formula & space group & case & theory & remark & result \\
\hline
ordered SnPbSeTe0.5S0.5 & P4/mmm & 2/2 superlattice & SevenNet-l3i5 (machine-learned potential) & - & mean atomic volume 29.6 Å^3/atom \\
In2SeS & - & sheet, two layers, turned 180°, Se over S & PBE+D3(BJ) & doubtful & ionization energy 6.16 eV \\
HfZrV4 & Pmma & 2 + 2 superlattice & r²SCAN & - & enthalpy of formation 0.06 eV atom⁻¹ \\
Sc2SeTe2 & - & 2D slab & PET-MAD-S 1.6+D3(BJ) (machine-learned potential) & - & enthalpy of formation -1.50 eV atom⁻¹ \\
YInCl2 & - & 2D slab, bilayer, one layer rotated by 180°, Cl directly above Cl & PBE+D3(BJ) & doubtful & work function 4.59 eV \\
Ga4PAs2Sb & Amm2 & - & r²SCAN & - & mean atomic volume 23.7 Å^3/atom \\
ordered ZnS0.25Se0.5Te0.25 & I-42m & - & MACE-MPA-0 (machine-learned potential) & - & bulk modulus B0 56 GPa \\
AlGaAs2 & P3m1 & 1 + 1 superlattice & SevenNet-0+D3(BJ) (machine-learned potential) & - & mean atomic volume 22.9 Å^3/atom \\
ordered Cd0.5Zn0.25Hg0.25S0.5Se0.5 & R3m & 1/1 superlattice & AM05 & - & mean atomic volume 25.9 Å^3/atom \\
NbWMo2C2Si2 & P3m1 & 2/2 superlattice & PET-OMat-S (machine-learned potential) & - & mean atomic volume 12.9 Å^3/atom \\
GeSe & - & 2D slab, bilayer, parallel stacking, Ge over Se & HSE06@PBE & doubtful & EA 4.04 eV \\
CsLuSeS & P2/m & 1/1 superlattice & LAK & - & hole effective mass (harmonic mean over directions) 0.518 m0 \\